the intermediate in the aqueous cleavage of the Ge-H bond of GeH(GeH3)2-H (a cluster model of germanium) by OH⁻, 3 further explicit waters, etchant at 1 mol/L, direct path with no adduct; at this point: with the bond broken and a new group on the center by ωB97M-V/SMD//B3LYP-D4 -> central Ge atomic charge (IAO) 0.56 e, intrinsic atomic orbital (IAO) charge of the departing hydrogen -0.55 e, Wiberg bond index of the newly formed Ge–O bond 0.75
third transition state in the aqueous cleavage of the Ge-H bond of Ge(GeH3)2(OH)-H (a cluster model of germanium) by OH⁻, 3 further explicit waters, etchant at 1 mol/L, associative path; at this point: H transfer by ωB97M-V/SMD//B3LYP-D4 -> central Ge atomic charge (IAO) 0.89 e, intrinsic atomic orbital (IAO) charge of the departing hydrogen -0.49 e
intermediate in the aqueous cleavage of the Ge-Ge bond of GeH2(GeH3)-GeH3 (a cluster model of germanium) by H3PO4, 3 further explicit waters, etchant at 1 mol/L, direct path with no adduct; at this point: with the bond broken and a new group on the center by ωB97M-V/SMD//B3LYP-D4 -> central Ge atomic charge (IAO) 0.69 e, intrinsic atomic orbital (IAO) charge of the departing germanium -0.30 e, Wiberg bond index of the newly formed Ge–O bond 0.61
intermediate in the aqueous cleavage of the Ge-Si bond of GeH2(SiH3)-SiH3 (a cluster model of SiGe) by water (helped by F⁻), 3 further explicit waters, etchant at 1 mol/L, direct path with no adduct; at this point: with the bond broken and a new group on the center by ωB97M-V/SMD//B3LYP-D4 -> central Ge atomic charge (IAO) 0.65 e, intrinsic atomic orbital (IAO) charge of the departing silicon -0.27 e, Wiberg bond index of the newly formed Ge–O bond 0.73
the second transition state in the aqueous cleavage of the Ge-Ge bond of GeH(GeH3)(SiH3)-GeH3 (a cluster model of SiGe) by F⁻, 3 further explicit waters, etchant at 1 mol/L, direct path with no adduct; at this point: Ge-O forms and H transfer by ωB97M-V/SMD//B3LYP-D4 -> central Ge atomic charge (IAO) 0.54 e, intrinsic atomic orbital (IAO) charge of the departing germanium -0.11 e, Ge-O WBO (bond being formed) 0.36
the intermediate in the aqueous cleavage of the Ge-H bond of GeH2(GeH3)-H (a cluster model of germanium) by OH⁻, 3 further explicit waters, etchant at 1 mol/L, direct path with no adduct; at this point: with the bond broken and a new group on the center by ωB97M-V/SMD//B3LYP-D4 -> central Ge atomic charge (IAO) 0.68 e, intrinsic atomic orbital (IAO) charge of the departing hydrogen -0.54 e, Wiberg bond index of the newly formed Ge–O bond 0.75
second intermediate in the aqueous oxidation of the Ge-Si bond of Ge(SiH3)(OH)2-SiH3 (a cluster model of SiGe) by H2O2 with NH3, 3 further explicit waters, etchant at 1 mol/L, its parts already together, multistep oxidation; at this point: with the bond broken and nothing in its place by ωB97M-V/SMD//B3LYP-D4 -> central Ge atomic charge (IAO) 0.36 e, intrinsic atomic orbital (IAO) charge of the departing silicon 1.01 e
second intermediate in the aqueous cleavage of the Ge-Si bond of Ge(SiH3)(OH)2-SiH3 (a cluster model of SiGe) by OH⁻ with N(CH3)4⁺, 3 further explicit waters, etchant at 1 mol/L, its parts already together, associative path; at this point: with the bond broken and a new group on the center by ωB97M-V/SMD//B3LYP-D4 -> central Ge atomic charge (IAO) 1.30 e, intrinsic atomic orbital (IAO) charge of the departing silicon -0.29 e
third transition state in the aqueous cleavage of the Ge-H bond of GeH(SiH3)(OH)-H (a cluster model of SiGe) by OH⁻, 3 further explicit waters, etchant at 1 mol/L, associative path; at this point: H transfer by ωB97M-V/SMD//B3LYP-D4 -> central Ge atomic charge (IAO) 0.98 e, intrinsic atomic orbital (IAO) charge of the departing hydrogen -0.49 e
second intermediate in the aqueous cleavage of the Ge-Ge bond of Ge(GeH3)(OH)2-GeH3 (a cluster model of germanium) by HF, 3 further explicit waters, etchant at 1 mol/L, associative path; at this point: with the bond broken and a new group on the center by ωB97M-V/SMD//B3LYP-D4 -> central Ge atomic charge (IAO) 1.40 e, intrinsic atomic orbital (IAO) charge of the departing germanium -0.36 e, Wiberg bond index of the newly formed Ge–F bond 0.60
the second transition state in the aqueous cleavage of the Ge-Si bond of GeH(GeH3)2-SiH3 (a cluster model of SiGe) by HF2⁻, 3 further explicit waters, etchant at 1 mol/L, direct path with no adduct; at this point: Ge-O forms and 2 H transfers by ωB97M-V/SMD//B3LYP-D4 -> central Ge atomic charge (IAO) 0.61 e, intrinsic atomic orbital (IAO) charge of the departing silicon -0.16 e, Ge-O WBO (bond being formed) 0.10
second intermediate in the aqueous oxidation of the Ge-Si bond of GeH2(SiH3)-SiH3 (a cluster model of SiGe) by H2O2 with NH3, 3 further explicit waters, etchant at 1 mol/L, its parts already together, multistep oxidation; at this point: with the bond broken and nothing in its place by ωB97M-V/SMD//B3LYP-D4 -> central Ge atomic charge (IAO) -0.41 e, intrinsic atomic orbital (IAO) charge of the departing silicon 1.01 e
second intermediate in the aqueous cleavage of the Ge-Ge bond of GeH2(OH)-GeH3 (a cluster model of germanium) by HF, 3 further explicit waters, etchant at 1 mol/L, associative path; at this point: with the bond broken and a new group on the center by ωB97M-V/SMD//B3LYP-D4 -> central Ge atomic charge (IAO) 1.27 e, intrinsic atomic orbital (IAO) charge of the departing germanium -0.37 e, Wiberg bond index of the newly formed Ge–F bond 0.60
the intermediate in the aqueous cleavage of the Ge-Ge bond of GeH(GeH3)(SiH3)-GeH3 (a cluster model of SiGe) by water, 3 further explicit waters, in pure water, direct path with no adduct; at this point: with the bond broken and a new group on the center by ωB97M-V/SMD//B3LYP-D4 -> central Ge atomic charge (IAO) 0.46 e, intrinsic atomic orbital (IAO) charge of the departing germanium -0.37 e
second intermediate in the aqueous cleavage of the Ge-Ge bond of GeH(GeH3)F-GeH3 (a cluster model of germanium) by OH⁻, 3 further explicit waters, etchant at 1 mol/L, associative path; at this point: with the bond broken and a new group on the center by ωB97M-V/SMD//B3LYP-D4 -> central Ge atomic charge (IAO) 1.07 e, intrinsic atomic orbital (IAO) charge of the departing germanium -0.38 e, Wiberg bond index of the newly formed Ge–O bond 0.80
second intermediate in the aqueous cleavage of the Ge-Si bond of Ge(SiH3)(OH)2-SiH3 (a cluster model of SiGe) by water (helped by NH3), 3 further explicit waters, etchant at 1 mol/L, associative path; at this point: with the bond broken and a new group on the center by ωB97M-V/SMD//B3LYP-D4 -> central Ge atomic charge (IAO) 1.30 e, intrinsic atomic orbital (IAO) charge of the departing silicon -0.27 e
the fifth intermediate in the aqueous oxidation of the Ge-Si bond of Ge(OH)2F-SiH3 (a cluster model of SiGe) by HO2⁻, 3 further explicit waters, etchant at 1 mol/L, multistep oxidation; at this point: with the bond broken and nothing in its place by ωB97M-V/SMD//B3LYP-D4 -> central Ge atomic charge (IAO) 0.85 e, intrinsic atomic orbital (IAO) charge of the departing silicon 1.03 e
the second intermediate in the aqueous cleavage of the Ge-H bond of GeH(GeH3)(OH)-H (a cluster model of germanium) by F⁻, 3 further explicit waters, etchant at 1 mol/L, associative path; at this point: with the bond broken and a new group on the center by ωB97M-V/SMD//B3LYP-D4 -> central Ge atomic charge (IAO) 1.08 e, intrinsic atomic orbital (IAO) charge of the departing hydrogen -0.54 e, Wiberg bond index of the newly formed Ge–F bond 0.56
third intermediate in the aqueous cleavage of the Ge-Sn bond of GeF3-SnH3 (a cluster model of GeSn) by HF2⁻, 3 further explicit waters, etchant at 1 mol/L, associative path; at this point: with the bond broken and a new group on the center by ωB97M-V/SMD//B3LYP-D4 -> central Ge atomic charge (IAO) 1.97 e, intrinsic atomic orbital (IAO) charge of the departing tin -0.16 e
fifth transition state in the aqueous oxidation of the Ge-Si bond of Ge(OH)3-SiH3 (a cluster model of SiGe) by HO2⁻, 3 further explicit waters, etchant at 1 mol/L, multistep oxidation; at this point: Ge-O forms, O-O breaks and 2 H transfers by ωB97M-V/SMD//B3LYP-D4 -> central Ge atomic charge (IAO) 0.86 e, intrinsic atomic orbital (IAO) charge of the departing silicon 1.02 e, Ge-O WBO (bond being formed) 0.28
second transition state in the aqueous cleavage of the Ge-H bond of Ge(GeH3)2(SiH3)-H (a cluster model of SiGe) by OH⁻, 3 further explicit waters, etchant at 1 mol/L, direct path with no adduct; at this point: H transfer by ωB97M-V/SMD//B3LYP-D4 -> central Ge atomic charge (IAO) 0.41 e, intrinsic atomic orbital (IAO) charge of the departing hydrogen -0.46 e
second intermediate in the aqueous cleavage of the Ge-Ge bond of Ge(GeH3)(OH)2-GeH3 (a cluster model of germanium) by NH2O⁻, 3 further explicit waters, etchant at 1 mol/L, associative path; at this point: with the bond broken and a new group on the center by ωB97M-V/SMD//B3LYP-D4 -> central Ge atomic charge (IAO) 1.34 e, intrinsic atomic orbital (IAO) charge of the departing germanium -0.40 e
second intermediate in the aqueous cleavage of the Ge-Ge bond of GeH(GeH3)2-GeH3 (a cluster model of germanium) by water, 3 further explicit waters, in pure water, direct path with no adduct; at this point: with the bond broken and a new group on the center by ωB97M-V/SMD//B3LYP-D4 -> central Ge atomic charge (IAO) 0.53 e, intrinsic atomic orbital (IAO) charge of the departing germanium -0.30 e, Wiberg bond index of the newly formed Ge–O bond 0.60
reaction intermediate for Ge–Si bond cleavage by F⁻ in GeH(SiH3)2-SiH3 (SiGe cluster model) in aqueous solution, 3 further explicit waters, etchant at 1 mol/L, direct path with no adduct; at this point: with the bond broken and a new group on the center by ωB97M-V/SMD//B3LYP-D4 -> central Ge atomic charge (IAO) 0.51 e, intrinsic atomic orbital (IAO) charge of the departing silicon -0.29 e
second transition state in the aqueous oxidation of the Ge-Ge bond of GeF3-GeH3 (a cluster model of germanium) by peracetic acid, 3 further explicit waters, etchant at 1 mol/L, multistep oxidation; at this point: H transfer by ωB97M-V/SMD//B3LYP-D4 -> central Ge atomic charge (IAO) 1.01 e, intrinsic atomic orbital (IAO) charge of the departing germanium 0.83 e
the seventh transition state in the aqueous cleavage of the Ge-O bond of GeCl3-OGeH3 (a cluster model of GeO2) by H2O2 (keeping its O-O bond), 3 further explicit waters, etchant at 1 mol/L, associative path; at this point: Ge-O breaks by ωB97M-V/SMD//B3LYP-D4 -> central Ge atomic charge (IAO) 1.24 e, intrinsic atomic orbital (IAO) charge of the departing oxygen -0.83 e
fourth intermediate in the aqueous oxidation of the Ge-Sn bond of GeF3-SnH3 (a cluster model of GeSn) by peracetic acid, 3 further explicit waters, etchant at 1 mol/L, multistep oxidation; at this point: with the bond broken and nothing in its place by ωB97M-V/SMD//B3LYP-D4 -> central Ge atomic charge (IAO) 1.00 e, intrinsic atomic orbital (IAO) charge of the departing tin 1.03 e
intermediate in the aqueous cleavage of the Ge-Ge bond of GeH(SiH3)2-GeH3 (a cluster model of SiGe) by water, 3 further explicit waters, in pure water, direct path with no adduct; at this point: with the bond broken and a new group on the center by ωB97M-V/SMD//B3LYP-D4 -> central Ge atomic charge (IAO) 0.45 e, intrinsic atomic orbital (IAO) charge of the departing germanium -0.39 e, Wiberg bond index of the newly formed Ge–O bond 0.59